Calculated properties

formula  symmetry  theory  result
Ca₅Cu₂Ga₂As₄S₂  P6₃mc, no. 186  HSE06  calculated bandgap energy 0.51 eV
Ge₃Nb₃O₁₄  P-1, no. 2  r2SCAN  mean atomic volume 11.1 Å³/atom